Computed values

At the LDA level, a neutral Ga vacancy in Al4Ga3P7 in R3 (28-site supercell) (remark: doubtful: the moment doesn't fit the electron count, so bands are partly filled on this k-mesh) shows a calculated widest gap near the Fermi level of 1.150 eV and a calculated gap between filled and empty levels of 0.000 eV.